First-principles data

bare (111)-oriented silver surface, ordered monolayer of the amine C12H27N (R-NH2 → RNH2*, R = dodecyl), 1-molecule cell, 4.63 molecules/nm² by rev-vdW-DF2 (remark: not checked against measurements) → reaction energy per molecule (from the uncoated surface and the gas, negative if favourable) -1.37 eV, reaction energy per area (from the uncoated surface and the gas, negative if favourable) -6.3 eV/nm², work function of the uncoated surface 4.77 eV
rutile titanium dioxide in P42/mnm, nickel on the titanium site (NiTi), charge state -1, total spin 1/2, point group close to C2h by PBEsol on HSE06 geometries → net spin on all the Ni atoms 0.73 electrons, net spin on all the O atoms 0.13 electrons, net spin on all the Ti atoms 0.13 electrons
low-cristobalite SiO2(101) (single-silanol coverage: 4.9 nm⁻²), band of the O-H stretch of weakly hydrogen-bonded OH bonded to Si (one mode per cell) at the reacting site after the step O-HfI3* + H → O-HfI2* + HI (earlier: HfI4 binds at O-H and loses I as HI), simulation cell of 1.6 nm² by rev-vdW-DF2 (remark: such values missed their lab check in r2SCAN+rVV10; the product may have lower forms) → harmonic wavenumber 3405 cm-1
In-Ga-Zn oxide (amorphous, 2:1:2 metal atomic ratio), O atom (bonded to 2 In and 1 Zn; 2.76 Å from the defect) at an O vacancy holding two H (charge +2; as one H on metal and a hydroxyl; the missing O was bonded to 1 In, 1 Ga and 1 Zn; nearest metals Ga at 1.7 Å, In at 2.3 Å, Zn at 2.4 Å, In at 3.3 Å and Zn at 3.4 Å) by LAK on r2SCAN geometries (remark: such values missed their lab check; a learned potential made the glass) → quadrupole coupling C_Q of ¹⁷O 4.86 MHz
(100) silicon substrate, originally bare with buckled dimers in a p(2×2) pattern, that has taken up 3.4 × 10¹⁴ Br atoms cm⁻², recoil ejection of SiBr from the surface, individual trajectory after a 17.28 eV surface-normal kick toward the vacuum on SiBr as a whole, linked to the slab by 3 Si–Si bonds, its Si located 2.08 Å below the uppermost atom, 1.18 nm² cell at 0 K by r2SCAN molecular dynamics → force pulling the SiBr back (at 9.41 fs) 3.34 eV/Å, force pulling the SiBr back (at 19.28 fs) 4.50 eV/Å, force pulling the SiBr back (at 29.45 fs) 3.64 eV/Å, force pulling the SiBr back (at 40.01 fs) 2.10 eV/Å, force pulling the SiBr back (at 52.92 fs) 1.76 eV/Å, force pulling the SiBr back (at 64.63 fs) 1.51 eV/Å
amorphous Al2O3 with 7.2 OH per nm², O atom (in a molecule with no bond to the surface; bonded to C; one of 3 alike) of intact adsorbed tricarbonyl(2,3-dimethylbutadiene)ruthenium, coverage 0.90 per nm² by r2SCAN on r2SCAN+rVV10 geometries (remark: one small patch, and a learned potential made the glass; the surface is metastable, as it has a lower form) → Bader charge of O (ground state) -1.15 e, Bader charge of O (with the core hole, counting its charge) -0.68 e, adsorbate's gain of Bader electrons with the core hole (which overstates the charge transfer) 0.06, range of the initial-state O 1s shifts over the like atoms (highest less lowest) 0.13 eV
reaction of Al(CH3)2Cl with CH3SH to form Al(CH3S)(CH3)2 and HCl in the gas phase by ωB97X-D3(BJ) → Al-Cl distance (reacting bond in the first reactant) 2.11 Å, Al-Cl Mayer bond order (reacting bond in the first reactant) 1.14, Hirshfeld charge on the Al in the first reactant 0.58 e, H-S distance (reacting bond in the second reactant) 1.34 Å, H-S Mayer bond order (reacting bond in the second reactant) 0.98
bare Nb(110), ordered monolayer of the carboxylic acid C9H18O2 (R-COOH → RCOO* + ½ H2, R = octyl), 3.72 molecules per nm², 2 per cell by r2SCAN+rVV10 on rev-vdW-DF2 geometries (remark: not checked against measurements; a carboxylate has bent over, and binds through its carbon too) → reaction energy per molecule (from the uncoated surface and the gas, negative if favourable) -4.14 eV
In-Ga-Zn oxide (amorphous, 2:1:1 metal atomic ratio), Ga atom (bonded to 4 O; 1.80 Å from the defect) at an O vacancy (charge +2; the missing O was bonded to 2 Ga and 1 Zn; nearest metals Ga at 1.8 Å, Zn at 1.9 Å, Ga at 2.7 Å, Ga at 2.7 Å and Ga at 3.4 Å) by DFT (r2SCAN) (remark: not checked against measurements; a learned potential made the glass; without the cell's charged background, about 0.2 eV higher per unit of positive charge; with the core hole its sign may differ) → initial-state Ga 1s binding-energy shift (relative to its element's mean in the defect-free film) 0.27 eV, initial-state Ga 1s binding-energy shift (relative to the same atom without the defect) 0.16 eV
reaction Ir(C2H4)2(acac)* → Ir(C2H4)(acac)* + C2H4* on Ir(111) precovered with 6.2 CH3 per nm², 1.61 nm² cell, acac: acetylacetonate by r2SCAN+rVV10//rev-vdW-DF2 (remark: the same calculation in rev-vdW-DF2 missed its lab check on clean surfaces' barriers; a lower path may have been missed; no saddle was found on the path) → energy of the proposed path's top above the adsorbed reactant 1.06 eV, energy of the proposed path's top relative to the gas-phase reactant 0.20 eV
GaN (gallium nitride), iron on the gallium site adjacent to calcium on the gallium site (FeGa–CaGa), -1 charge state, S = 5/2, symmetry close to Cs by PBEsol on HSE06 geometries → net spin on all the Ca atoms 0.02 electrons, net spin on all the Fe atoms 3.77 electrons, net spin on all the Ga atoms 0.18 electrons, net spin on all the N atoms 1.03 electrons
GaAs (gallium arsenide), tantalum on the gallium site (TaGa), charge 0, spin 1, about Td symmetry, nucleus: Ga with 4 As at 2.45 to 2.46 Å, 4.04 Å from the atom with the most spin, mean of 12 alike by PBEsol on HSE06 geometries → net spin on the atom (in its Voronoi cell) 0.023 electrons
a Si dangling bond (backed by two Si and one O) near the interface of HfO2 on Si(001), 0.6 Å into the Si from interface 2, the lower (001) face of Si against HfO2, total charge 0, reaction: among the atoms of Si-F + H2O, a step that breaks Si-F, Hf-O, O-Hf, Hf-O and O-H and forms Si-O, O-Hf, O-H, Hf-F and Hf-O by RPBE (remark: one path at one site in one model; an end point may not be fully relaxed; the products have a lower arrangement; not checked against measurements) → energy of the final state relative to the neutral passivated site alone and H2O in the gas 1.29 eV
amorphous gallium zinc oxide with an atomic Ga:Zn ratio of 1:2, O atom (bonded to 4 Zn at 1.94 to 1.99 Å), defect-free, melt-quenched sample 7 by DFT (r2SCAN) (remark: such values missed their lab check; a learned potential made the glass) → quadrupole coupling C_Q of ¹⁷O 1.28 MHz, field-gradient asymmetry η 0.64
hydroxylated monoclinic HfO2(-111), with 2.3 terminal OH and 2.3 bridging OH per nm², band of the antisymmetric deformation of CH3 bonded to Al and Hf (the lower in wavenumber of 2 such; one mode per cell) at the reacting site after the step O-H* + AlMe3 → O-AlMe2* + CH4, 1.3 nm² cell by r2SCAN+rVV10 (remark: such values missed their lab check in r2SCAN+rVV10; the product may have lower forms) → harmonic wavenumber 1398 cm-1, harmonic wavenumber with D in place of H 1010 cm-1
amorphous indium zinc oxide with an atomic In:Zn ratio of 1:2, O atom (of a hydroxyl; neighbours Zn at 1.89 Å (which has 4 O), Zn at 1.94 Å (4 O), Zn at 2.05 Å (4 O); H at 1.060 Å; 1.06 Å from the defect) at interstitial H (charge +1; as a hydroxyl; nearest metals Zn at 2.4 Å, Zn at 2.4 Å, Zn at 2.5 Å, Zn at 2.6 Å and In at 2.6 Å), spectrum broadened by 1 eV, photon energies calibrated using the experimental ZnO peak by r2SCAN with a full core hole (remark: such values missed their lab check; a learned potential made the glass) → onset of the O K-edge absorption (where the cross-section reaches 0.25 Mb) 533.47 eV, centroid of the O K-edge absorption (over 528 to 548 eV) 539.97 eV, peak energy of the O K-edge absorption (1st of 3 peaks) 538.0 eV, peak energy of the O K-edge absorption (2nd of 3 peaks) 540.1 eV, peak energy of the O K-edge absorption (3rd of 3 peaks) 546.6 eV
W at the Σ5(001) twist GB in fcc Rh, substitutional at Rh site, 1.38 solute atoms/nm² by LAK + Landauer transport (remark: the same calculation in r2SCAN missed its lab check on pure metals' clean boundaries; may not be converged) → specific resistance added to the clean boundary's 0.039 fΩ m², specific resistance 0.414 fΩ m², mean electron reflection probability 49.9 %, Landauer conductance per area 1.203 ×10¹⁵ S/m²
aqueous conversion of [Cu(C2H4NO2)(H2O)] (distorted T-shaped, singlet, ligand bound by 1 O on N and 1 carbonyl O, protonated at amide N) to [Cu(C2H4NO2)(H2O)2] (T-shaped, singlet, ligand bound by 1 amide N, protonated at O on N), balanced by liquid water; ligand, in any protonation state: acetohydroxamate by LC-ωPBE-D3(BJ)/SMD//B3LYP-D4 with no outer waters (remark: not checked against measurements) → standard Gibbs energy change at 25 °C 19.2 kJ/mol
ScF3(100) at its fivefold site, reaction Sc(THF)* + 3 F* → Sc vacancy + ScF3(THF)(g) at a top Sc atom (originally bonded to 5 F), 1.62 nm² cell by RPBE//r2SCAN+rVV10 (remark: not checked against measurements; includes a rearrangement of the surface; the vacancy's form may be peculiar to r2SCAN+rVV10) → desorption energy of the etch product 4.35 eV
(11-22) twin-boundary diffusion of interstitial H in WC-type TaN by RPBE (remark: not checked against measurements) → migration barrier (along [1-100]) 2.26 eV, migration barrier (along [11-2-3]) 0.35 eV, migration barrier in the easiest direction minus the bulk's -1.54 eV, migration barrier in the easiest direction minus the bulk's, plus the segregation energy -2.98 eV
cubic C (carbon) in Fd-3m, selenium substitutional (SeC), charge state +1, 1 unpaired electron by PBEsol (partly with r2SCAN force constants) + T-matrix (remark: not checked against measurements; leaves out scattering by the defect's spin or reorientation; from a small supercell, whose images affect the defect strongly) → lowest resonant phonon-scattering frequency (sharp or broad, from the scattering phase shifts) 4.7 THz
m-zirconia, iridium on the zirconium site (IrZr), charge 0, spin 1/2, about C1 symmetry, nucleus: Zr with 7 O at 2.05 to 2.26 Å, 3.2 Å from the atom with the most spin by r2SCAN on HSE06 geometries (remark: not checked against measurements) → quadrupole coupling eQVzz/h of ⁹¹Zr -19.4 MHz
hydroxylated (0001) surface of wurtzite ZnO with 5.6 bridging OH groups per nm², surface O atom (bonded to H and 2 Zn; donating an H bond to O; 0.1 Å above the adsorbate-free surface's top heavy atom) beside the adsorbed product of the step O-H* + Ga(NMe2)3 → O-Ga(NMe2)2* + HNMe2, surface concentration Γ = 0.92 nm⁻² by r2SCAN ΔSCF on r2SCAN+rVV10 geometries (remark: its lab check passed, but had no case like this; the slab has an unscreened polarization field; the slab's own field lowers the top's lines by roughly 0.2 eV against the substrate's; the product may have lower forms; less sure, as electrons probably drifted into a level that the hole pulls down) → core-level O 1s binding energy (from the vacuum level of the adsorbate-free surface, calibrated to one measured line) 533.51 eV, core-level O 1s binding-energy shift (relative to the substrate's own line) 0.23 eV
amorphous gallium zinc oxide with an atomic Ga:Zn ratio of 1:1, Zn atom (bonded to 4 O; 3.67 Å from the defect) at interstitial H (charge -1; as H on metal; nearest metals Zn at 1.7 Å, Zn at 1.7 Å, Zn at 3.2 Å, Ga at 3.3 Å and Ga at 3.3 Å) by LAK on r2SCAN geometries (remark: such values missed their lab check; a learned potential made the glass; usually not the lowest form at this charge; the sign means little, as η is near 1) → quadrupole coupling C_Q of ⁶⁷Zn 18.6 MHz
gaseous Y(allyl)3, name: tris(allyl)yttrium by binary-encounter-Bethe (BEB) theory on G0W0 levels//ωB97X-D3(BJ) (remark: not checked against measurements) → peak total electron-impact ionization cross section 30.4 Å², electron energy at the peak of the ionization cross section 68 eV
reaction Ru(cymene)(tmm)* → Ru(cyclo[C(CH(CH3)2)CHCHC(CH2)CHCH])(tmm)* + H* on Ru(0001) precovered with 7.5 O per nm², 1.59 nm² cell, cymene: p-cymene, tmm: trimethylenemethane by harmonic transition-state theory on r2SCAN+rVV10//rev-vdW-DF2 (remark: the same calculation in rev-vdW-DF2 missed its lab check on clean surfaces' barriers; the barrier may be too high, as the path starts above the reactants' lowest state; may be too fast, as any rise to the separated fragments isn't counted) → log10 of the forward rate constant in s⁻¹ (200 °C) 6.2, log10 of the forward rate constant in s⁻¹ (300 °C) 7.2, log10 of the forward rate constant in s⁻¹ (400 °C) 7.9
amorphous indium zinc oxide with an atomic In:Zn ratio of 5:1, In atom (bonded to 5 O; 3.90 Å from the defect) at an O vacancy holding two H (charge 0; as two H on metals; the missing O was bonded to 3 In; nearest metals In at 2.0 Å, In at 2.1 Å, In at 2.2 Å, In at 3.3 Å and Zn at 3.3 Å) by DFT (r2SCAN) (remark: such values missed their lab check, which had only other elements; a learned potential made the glass) → quadrupole coupling C_Q of ¹¹⁵In 238 MHz, field-gradient asymmetry η 0.56
a shorted capacitor of wurtzite Al0.75Y0.25N (0001) between N-ended ZrN(111) electrodes, 8 cation planes thick, ordered alloy with zigzag chains of the rarer cation, rock-salt ZrN strained to fit the film, single domain by HSE06 band edges on the r2SCAN+rVV10 line-up (remark: this method missed its lab check; an electrode reconstructed; an interface reacted) → electron barrier (interface that the polarization points away from) 2.86 eV, electron barrier (interface that the polarization points toward) 2.02 eV, hole barrier (interface that the polarization points away from) 1.21 eV, hole barrier (interface that the polarization points toward) 2.06 eV
bare (0001)-oriented cobalt surface, surface Co atom (bonded to 9 Co, and to I of the adsorbate; level with the adsorbate-free surface's top heavy atom; one of 3 alike) beside reacted HI (split into I (on Co) and H (on Co)), surface concentration Γ = 1.19 nm⁻² by r2SCAN+rVV10 (remark: other products may be lower) → shortest bond length Co-Co 2.40 Å, longest bond length Co-Co 2.54 Å, bond length Co-I (to the adsorbate) 2.62 Å
Zr(C2H5)I3* → Zr(C2H4)I3* + H* step on Al-terminated D0₂₃-ZrAl3(110) by optB88-vdW//rev-vdW-DF2 (remark: this method puts whole depositions too far uphill) → reaction energy (each species adsorbed separately) -0.03 eV
anatase TiO2 (101) (bulk I41/amd, free-standing slab, 6 cation layers), (2×1) slab cell, clean, 2 Nd-for-Ti substitution and 1 V_O per 39 Å² surface unit cell, dopants at the slab centre by r2SCAN+rVV10 (remark: not checked against measurements) → solution energy (taking up hexagonal Nd2O3 and giving off rutile TiO2) 0.726 eV per Nd, magnitude of the change on doping in the vacuum-level step 0.48 eV
trigonal Pt2Al3 in P-3m1, free-standing 0.44 nm diameter [10-10] nanowire, 7 atoms per unit cell, composition Al4Pt3 by RPBE on rescaled r2SCAN geometries (remark: not checked against measurements; partly reconstructed from the ideal cut) → excess energy over the bulk crystal (0 K, surplus atoms referred to Pt metal) 1.174 eV/atom, excess energy per nominal surface area (0 K, surplus atoms referred to Pt metal) 1.27 J/m²